Simulation summary

Crystal & Space group & Case & Theory & Remark & Energy of formation [eV] \\
\hline
InGa4AlN6 & P3m1 & neutral Ga vacancy (site 2 of 4), 36-atom cell, from the pure elements & PBEsol+D3 & doubtful: it includes the strain energy of another functional's geometry & 7.51 \\